Simulation summary

Task: estimate the HSEsol result for Cd2Hg2ZnS5 (I-4m2).
Answer: calculated electronic band gap 1.38 eV

Q: What does HSEsol give for the (100) surface of SrRhSn (P4/nmm) (11.2 Å film)?
A: The calculated electronic band gap is 0.00 eV.

Task: estimate the HISS result for InSbTe2 (P2_1/m).
Answer: calculated electronic band gap 0.00 eV

Q: What does PBEsol give for PbSn3Te3Se (Amm2)?
A: The calculated electronic band gap is 0.00 eV.

Task: estimate the HSE06 result for a (11-20)-oriented film of Ga4N3P (slab thickness of about 8 Å, indexed in the ordered cell, P atoms nearest the surface replaced with As).
Answer: calculated electronic band gap 1.26 eV

Task: estimate the HSE06 result for the (11-20) surface of BaIrSbO6 (P312) (8.0 Å film) (remark: doubtful: the gap is so narrow that the bands may be crossed or inverted).
Answer: calculated electronic band gap 0.14 eV

Q: What does HSEsol give for cesium strontium bromide (R3c)?
A: The calculated electronic band gap is 5.58 eV.

Task: estimate the HSE06 result for Ni3AsS (Pmc2_1).
Answer: calculated electronic band gap 0.00 eV